According to DFT (r2SCAN), ordered NiSe0.5S0.5 [No. 35] has a zz component of the Se electric-field-gradient tensor in its principal axis system of 5.93 ×10²¹ V/m², an electric field gradient asymmetry η at the selenium nucleus of 0.07, a zz component of the S electric-field-gradient tensor in its principal axis system of 2.89 ×10²¹ V/m², an electric field gradient asymmetry η at the sulfur nucleus of 0.07, an abs(CQ) for S of 4.84 MHz and a highest pure quadrupole resonance frequency of sulfur of 2.42 MHz.

At the r2SCAN+rVV10 level, BaSrCuS3 [No. 63] shows a zz component of the Ba electric-field-gradient tensor in its principal axis system of -4.99 ×10²¹ V/m², an electric field gradient asymmetry η at the barium nucleus of 0.01, an abs(CQ) for Ba of 28.5 MHz, a highest pure quadrupole resonance frequency of barium of 14.2 MHz, a zz component of the Sr electric-field-gradient tensor in its principal axis system of 3.22 ×10²¹ V/m² and an electric field gradient asymmetry η at the strontium nucleus of 0.98.

According to DFT (r2SCAN), SrAg2ZnF6 [No. 14] has a zz component of the Zn electric-field-gradient tensor in its principal axis system of 1.60 ×10²¹ V/m², an electric field gradient asymmetry η at the zinc nucleus of 0.89, an abs(CQ) for Zn of 4.72 MHz and a highest pure quadrupole resonance frequency of zinc of 1.27 MHz.

At the DFT (r2SCAN) level, La2ZnTi3O10 [I-4m2] shows a zz component of the La electric-field-gradient tensor in its principal axis system of -3.30 ×10²¹ V/m², an electric field gradient asymmetry η at the lanthanum nucleus of 0.32, an abs(CQ) for La of 16.4 MHz, a highest pure quadrupole resonance frequency of lanthanum of 3.49 MHz, a zz component of the Zn electric-field-gradient tensor in its principal axis system of 8.94 ×10²¹ V/m² and an electric field gradient asymmetry η at the zinc nucleus of 0.00.

According to r2SCAN+U, NaNiFeF6 [No. 163] has a zz component of the Na electric-field-gradient tensor in its principal axis system of -0.065 ×10²¹ V/m², an electric field gradient asymmetry η at the sodium nucleus of 0.00, an abs(CQ) for Na of 0.164 MHz, a highest pure quadrupole resonance frequency of sodium of 0.082 MHz, a zz component of the Ni electric-field-gradient tensor in its principal axis system of 0.29 ×10²¹ V/m² and an electric field gradient asymmetry η at the nickel nucleus of 0.00.

According to DFT (r2SCAN), Ca6PdO8 [No. 225] has a zz component of the Ca electric-field-gradient tensor in its principal axis system of 3.20 ×10²¹ V/m², an electric field gradient asymmetry η at the calcium nucleus of 0.55, an abs(CQ) for Ca of 3.16 MHz, a highest pure quadrupole resonance frequency of calcium of 0.656 MHz and a zz component of the Pd electric-field-gradient tensor in its principal axis system of 0.00 ×10²¹ V/m².

According to DFT (r2SCAN), TiCu3Zn9 [No. 12] has a zz component of the Ti electric-field-gradient tensor in its principal axis system of 0.72 ×10²¹ V/m², an electric field gradient asymmetry η at the titanium nucleus of 0.82, an abs(CQ) for Ti of 4.33 MHz and a highest pure quadrupole resonance frequency of titanium of 0.861 MHz.

At the DFT (r2SCAN) level, Bi3O4F [C2] shows a zz component of the F electric-field-gradient tensor in its principal axis system of 2.97 ×10²¹ V/m² and an electric field gradient asymmetry η at the fluorine nucleus of 0.73.